Simulation summary

When Ca replacing Sr in BaSr2Pd [Cmcm, #63] (1 in 12) is calculated with r2SCAN+SOC (remark: doubtful: it includes the strain energy of another functional's geometry), the substitutional energy is -0.04 eV.

When Ti2TaNbC4 [Pmmm, #47] is calculated with r²SCAN, the a is 3.118 Å, the b is 4.399 Å and the unit-cell parameter c is 6.237 Å.

When Cs2ThI6(0001) surface [P-3m1, #164] (13.7 Å film) is calculated with HISS, the ionization potential is 6.89 eV.

When Na4LiRuO4 [C2, #5] is calculated with SevenNet-0 (machine-learned potential), the ω_max(Γ) of the simulation cell is 532.1 1/cm and the formation energy referenced to the C2/m phases of Li5RuO4 and Na5RuO4 is 25.91 meV atom⁻¹.

When a two-dimensional crystal of Sn2TeS6 [P-31m, #162] (1 layer) is calculated with DFT-LDA, the ionization potential is 6.27 eV.

We ran r2SCAN+D3(BJ) on BiSbP2Te6 [Cm] and found that its theoretical band gap is 0.22 eV.

We ran r²SCAN on a (110) film of Co3Pt2Al (about 8 Å thick ({110} on the underlying tetragonal axes), with Mn for the outermost Al) (remark: doubtful) and found that its D(E) averaged from about 0.2 eV below to about 0.2 eV above EF is 0.632 states/eV per atom.

When Sc3Ga4Ge2(10-10) surface [P-62m, #189] (17.8 Å film) is calculated with r2SCAN+SOC, the work function Φ is 3.57 eV.

When a neutral Ni-on-Pt antisite in FeCoPtNi [I-4m2] (32-atom cell) is calculated with GGA-PBEsol, the D(E) averaged from about 0.4 eV below to about 0.4 eV above EF is 0.993 states/eV per atom, the electron spin polarization in an energy window around EF is -46.22 %, the net spin magnetisation per cell is 44.13 μ_B and the highest spin moment of any atom is 2.874 μ_B.

When Rb2AcOsO6(110) surface [Fm-3m, #225] (9.2 Å film) is calculated with GGA-PBEsol, the surface formation energy is 0.79 J m⁻².

When Bi replacing Mg in MgTiF6 [Fm-3m, #225] (1 in 4) is calculated with WC, the theoretical width of the largest electronic gap close to EF is 3.955 eV and the theoretical E_LUMO − E_HOMO is 0.000 eV.

When RuPd3Si3Ge [Pm, #6] is calculated with vdW-DF-cx, the heat of formation is -0.50 eV per atom.

We ran r²SCAN on the (100) surface of YNiSiN [P4/nmm] (5.4 Å film) (remark: doubtful) and found that its D(E) averaged from about 0.2 eV below to about 0.2 eV above EF is 0.487 states/eV per atom.

When Se replacing Te in Y4C2Te [P2_1/m, #11] (1 in 4) is calculated with PET-OMAD-S (machine-learned potential), the substitutional energy is -0.78 eV.

When a neutral Te-site vacancy in SrLaAgS2Te [Cmcm, #63] (36-atom cell, from the pure elements) is calculated with r2SCAN+rVV10, the energy of formation is 2.50 eV.

When a neutral Pd vacancy (next to 2 In, 8 Pd and 2 Ti) in TiPd6In [P4/mmm] (32-atom cell, from the pure elements) is calculated with GGA-PBEsol, the energy of formation is 1.85 eV.

When Fr3CuAg2Sb2 [C2/m, #12] is calculated with r2SCAN+SOC, the hole conductivity effective mass (directional harmonic mean) is 0.772 mₑ.

When CaLa2Pd(110) surface [Pnma, #62] (9.0 Å film) is calculated with HSE, the theoretical band gap is 0.00 eV.

We ran LDA (VWN) on FePd2Cu(100) surface [I4/mmm, #139] (9.7 Å film) and found that its theoretical band gap is 0.00 eV.

When BaPt2In(11-20) surface [R-3m, #166] (9.3 Å film) is calculated with r²SCAN, the surface formation energy is 0.87 J m⁻².

When the (11-20) surface of HNiOCl [P63mc] (8.3 Å film) is calculated with HSE, the surface formation energy is 0.35 J m⁻².

When TiPtAu(110) surface [I4mm, #107] (4.7 Å film) is calculated with TASK, the D(E) averaged from about 0.2 eV below to about 0.2 eV above EF is 0.681 states/eV per atom.

We ran BLYP on KRbPt2F12 [R-3m, #166] and found that its theoretical band gap is 0.00 eV.

We ran GGA-PBEsol on Ga replacing Au in Zr2AuAl2 [C2/m, #12] (1 in 6) and found that its D(E) averaged from about 0.4 eV below to about 0.4 eV above EF is 0.604 states/eV per atom.